Ga3Ba2Si in P-6m2, hexagonal | GGA-PBEsol | density of states within about 0.2 eV of the Fermi level: 0.681 states/eV per atom | shear modulus (Hill average): 33.12 GPa | Young's modulus (Hill average): 80.18 GPa | elastic constant C11: 96.58 GPa | elastic constant C12: 31.12 GPa | elastic constant C13: 21.36 GPa
Ni4CaSi2 in I4/mcm, tetragonal, (1 0 1) slab, 10.1 Å film | GGA-PBEsol (remark: doubtful: the cells may differ in a second way, such as a distortion that only some of them made, so their differences needn't come from the stated change) | work function: 3.74 eV